The In_Ga defect in RhCoZnGa [F-43m] (1 out of 8) was studied in r2SCAN meta-GGA, where its density of states within about 0.4 eV of the Fermi level equals 0.491 states/eV per atom. The (010) surface plane of Ba2Cu3O5 [Immm] (7.9 Å slab) was studied in HSE06 hybrid DFT (remark: doubtful: it includes the strain energy of another functional's geometry), where its surface energy equals 0.6 J/m2. The (010) surface plane of RuNi5 [Pmmn] (11.2 Å slab) was studied in HISS, where its work function equals 4.0 eV. SrZn4Si3 [P4/mmm] was studied in DFT-LDA, where its density of states within about 0.4 eV of the Fermi level equals 0.223 states/eV per atom.